Calculated properties

AFQMC predicts that CaCu2S2 in P-3m1, #164 has a cohesive energy of 4.067 eV/atom.
AFQMC predicts that GaPSSe3 in P1 has a cohesive energy of 3.271 eV/atom.
AFQMC predicts that rock-salt baria has a cohesive energy of 5.109 eV/atom. When it is measured, the cohesive energy is 983 kJ/mol (298.15 K, enthalpy of atomisation at 298 K).
AFQMC predicts that TlAlPAs in P-4m2, #115 has a cohesive energy of 3.326 eV/atom.
AFQMC predicts that BaMg2Sb2 in I4/mmm, #139 has a cohesive energy of 3.058 eV/atom.
AFQMC predicts that NaBeAs in P4/nmm, #129 has a cohesive energy of 3.015 eV/atom.
AFQMC predicts that BaSrH3Br in C2/m, #12 has a cohesive energy of 3.123 eV/atom.
AFQMC gives Sr2SeH2 in I4/mmm a cohesive energy of 3.414 eV/atom.
AFQMC gives SbAlSe3 in R3m a cohesive energy of 3.444 eV/atom.
AFQMC gives SiGeN2 in Pmn21 a cohesive energy of 5.138 eV/atom.
AFQMC predicts that BaCaB2O5 in C2 has a cohesive energy of 6.260 eV/atom.
AFQMC predicts that PbS2 (lead disulfide) in Pnnm, #58 has a cohesive energy of 3.425 eV/atom.
AFQMC predicts that BeCd2S3 in P-3m1, #164 has a cohesive energy of 3.112 eV/atom.
AFQMC gives CsHSe in P-1, #2 a cohesive energy of 2.779 eV/atom.
AFQMC predicts that ZnSiF6 (zinc fluosilicate) in Fm-3m, #225 has a cohesive energy of 4.504 eV/atom.
AFQMC predicts that CaAl2Se4 in I422, #97 has a cohesive energy of 4.186 eV/atom.